Simulation summary

At the r2SCAN+rVV10 level, AgMg2InS4 (space group Cm) shows a density of 3.57 g/cm³, an energy above competing phases of 50 meV/atom and a cohesive energy of 3.79 eV/atom.
According to HSE06, LaPr7Ni8Bi8 (space group F-43m) has a density of 9.31 g/cm³ and an energy above competing phases of 2 meV/atom.
At the r2SCAN level, orthorhombic PdTi3Zn2 (space group Pmmm, orthorhombic) (non-spin-polarized) shows a density of 6.92 g/cm³, a cohesive energy of 3.82 eV/atom and a states at Fermi level of 1.05 per eV per atom.
According to PBEsol, tetragonal GeNbSc (space group P4/nmm, tetragonal) has a density of 6.31 g/cm³, an energy above competing phases of -4 meV/atom and a states at Fermi level of 1.22 per eV per atom.
At the r2SCAN+rVV10 level, y-O7Si2Y2 shows a density of 4.11 g/cm³, an energy above competing phases of 8 meV/atom and a cohesive energy of 7.03 eV/atom. When O7Si2Y2 (phase not stated) is measured, the density is 4.06 g/cm³.
According to r2SCAN+rVV10, monoclinic ClMnO (space group P2_1/m, monoclinic) has a density of 3.59 g/cm³ and an energy above competing phases of 57 meV/atom.
At the r2SCANh level, monoclinic Bi3Nb12O36Tm (space group Cm, monoclinic) (non-spin-polarized) shows a density of 6.31 g/cm³.
At the r2SCAN level, tetragonal BeCdP4Si2 (space group I-4, tetragonal) shows a density of 3.31 g/cm³, an energy above competing phases of 48 meV/atom and a cohesive energy of 3.79 eV/atom.
At the r2SCAN+rVV10 level, orthorhombic B4VY (space group Pbam, orthorhombic) shows a density of 5.09 g/cm³, an energy above competing phases of -22 meV/atom, a cohesive energy of 6.53 eV/atom and a states at Fermi level of 0.17 per eV per atom.
At the r2SCAN level, hexagonal Ge3O9Y2 (space group P6_3/m, hexagonal) shows a density of 4.43 g/cm³, an energy above competing phases of 103 meV/atom and a cohesive energy of 5.78 eV/atom.
According to r2SCAN, hexagonal Ga4Ti5 (space group P6_3/mcm, hexagonal) has a density of 5.98 g/cm³, an energy above competing phases of 18 meV/atom, a cohesive energy of 4.36 eV/atom and a states at Fermi level of 0.84 per eV per atom.
At the r2SCAN level, tetragonal In2ScSn (space group P4/mmm, tetragonal) shows a density of 7.02 g/cm³, an energy above competing phases of 38 meV/atom, a cohesive energy of 3.37 eV/atom and a states at Fermi level of 0.45 per eV per atom.